Simulation summary

In2AlSb2As (P3m1)
functional: r2SCAN+rVV10
remark: doubtful: it includes the strain energy of another functional's geometry
heat of formation: -0.26 eV/atom

TiWTe8 (P422)
functional: PET-MAD-S 1.6 (machine-learned potential)
heat of formation: -0.23 eV/atom

Si, (111)-oriented surface, slab thickness 9.4 Å, H-passivated
functional: PBE
IP: 4.84 eV

Sn₂AuPd (P-3m1, no. 164)
functional: PBEsol
average DOS within approximately ±0.2 eV of the Fermi level: 0.384 states/eV per atom
average electron speed at the Fermi level: 8.853 10⁵ m/s

cubic AlCs₃F₆
functional: PBE0@PBE
calculated band gap: 9.45 eV

W₆Ti (C2/m, no. 12)
functional: EAM (force field)
lowest zone-centre optic mode frequency (negative when imaginary): 84.68 cm⁻¹

ordered Ta₀.₅Nb₀.₅Se₄ (P422, no. 89), (100)-oriented surface, thickness t = 12.0 Å
functional: LDA
workfunction: 5.47 eV

NbWTe4 (P-6m2), neutral Te vacancy (next to 3 Nb), 24-atom cell
functional: rev-vdW-DF2
average outward displacement of the defect's nearest neighbors: 0.260 Å
maximum change in position of a host atom: 0.433 Å

MgZn5O6 (P3m1)
functional: PBEsol
calculated max. energy gap near EF: 0.932 eV
calculated HOMO-LUMO gap: 0.932 eV

MgSiO₃ (C2/m, no. 12), (100)-oriented surface, thickness t = 15.5 Å
functional: rigid-ion Morse (force field)
surface energy σ: 1.23 J/m²

NbTaO₅ (P2₁/m, no. 11), neutral missing O atom (v(O)) (site 3 of 4), simulation box of 28 atoms
functional: HSE06@PBE
calculated max. energy gap near EF: 2.481 eV
calculated HOMO-LUMO gap: 1.072 eV

ZnCdSSe (P3m1, no. 156), neutral missing Cd atom (v(Cd)) (next to 3 S and 1 Se), 32-site supercell, all Δμ = 0 relative to the elemental phases
functional: PBEsol
remark: doubtful: it includes the strain energy of another functional's geometry
ΔEf: 3.70 eV

MoWC (P2₁2₁2, no. 18)
functional: PBEsol
average DOS within approximately ±0.4 eV of the Fermi level: 0.518 states/eV per atom

BiSb₅Se₃Te₆ (Cm, no. 8)
functional: PBE+D3(BJ)
heat of formation: -0.21 eV/atom

Ag₃Pd (P-6m2, no. 187), (11-20)-oriented surface, thickness t = 5.6 Å
functional: r2SCAN
average DOS within approximately ±0.2 eV of the Fermi level: 0.423 states/eV per atom

ilmenite NaSbO₃
functional: LDA
heat of formation: -1.81 eV/atom

Zn₂CdMgO₄ (Amm2, no. 38), (010)-oriented surface, thickness t = 7.9 Å
functional: r2SCAN
workfunction: 5.58 eV

WTaSSe₃ (P3m1, no. 156), Fe substituting for W (Fe(W)), substitution level 1/4
functional: rVV10
substitution energy: 1.97 eV

CuH2AsO4 (Pna21), neutral H vacancy (site 1 of 2), 32-atom cell, from the pure elements
functional: PBE
ΔEf: 0.78 eV

trigonal Te (P3121), (0001) surface, 7.9 Å film
functional: HSEsol
workfunction: 4.87 eV
measured: Te (A8, P3121): work function 4.76 eV (photoelectric)

ordered Si₀.₅Sn₀.₅ (Amm2, no. 38), (010)-oriented surface, slab thickness 16.9 Å, H-passivated
functional: PBEsol
IP: 4.43 eV

W₃NbSe₈ (P-6m2, no. 187)
functional: optB88-vdW
average DOS within approximately ±0.4 eV of the Fermi level: 0.240 states/eV per atom

ordered Mg₀.₈Zn₀.₂O (R-3m, no. 166), Ag substituting for Zn (Ag(Zn)), substitution level 1/4
functional: PBEsol
total magnetization of the cell: 1.001 μ_B
maximum spin magnetic moment on a single atom: 0.414 μ_B

wurtzite MgTe (P6₃mc, no. 186)
functional: PBEsol
calculated band gap: 2.39 eV
measured: band gap 3.49 eV (β, wurtzite, direct)